Computed values

vdW-DF-cx gives a neutral vacancy on the Pt sublattice in Y2PtSi (Amm2, #38) (supercell size: 24 atoms, reference: pure elements) (remark: doubtful: it includes the strain energy of another functional's geometry) a formation energy of 2.81 eV.